First-principles data

LiScSi2O6 (C2/c), (001) surface, 10.1 Å film by HISS -> electron affinity χ 1.93 eV
Pb2SnS3 (Pmmn, no. 59), (010) surface, d_slab = 18.6 Å by rMS-RPBEl -> electron affinity χ 2.83 eV